chalcopyrite SnMgAs2, temperature: 300, doping: 20 by scattering in proportion to the density of states in r²SCAN with spin-orbit coupling => Seebeck coefficient with 10²⁰ holes per cm³ at 300 K, with scattering in proportion to the density of states 62 μV/K